SiO2(101) (α-cristobalite, 4.9 single silanols/nm²), band of the Hf-O stretch of OH bonded to Hf (mixed with the motion of the slab's own bonds; the highest in wavenumber of 3 such; one mode per cell) at the reacting site before the step Hf-O-H* + GaMe3 → Hf-O-GaMe2* + CH4 (earlier: HfCl4 binds at O-H and loses Cl as HCl, then H2O replaces the grafted group's Cl with OH, releasing HCl (three times)), 1.6 nm² cell by rev-vdW-DF2 (remark: not checked against measurements; less sure, as it couples to atoms that were held) → per-cell infrared absorption intensity for light polarized normal to the surface 90 km/mol
a-Si3N4 surface (4.3 NH2 nm⁻², 4.3 NH nm⁻²), band of the Si-N stretch of NH2 bonded to Si (mixed with the motion of the slab's own bonds; the higher in wavenumber of 2 such; 2 modes per cell) at the reacting site after the step N-H* + SiMe3(NMe2) → N-SiMe3* + HNMe2, 1.2 nm² cell by GGA-PBEsol (remark: not checked against measurements; one small patch, and a learned potential made the glass; the product may have lower forms; rough, from few k-points) → in-plane IR intensity per cell (x + y) 240 km/mol